Simulation summary

Compound; Space group; System; Theory; (+/-) CTL above the VBM [eV]; (+/-) CTL below the CBM [eV]; (-/3-) CTL above the VBM [eV]; (-/3-) CTL below the CBM [eV]
SrPTe3; P2_1/c; Se(P); DFT-HSE06; 1.19; 0.66; 1.79; 0.06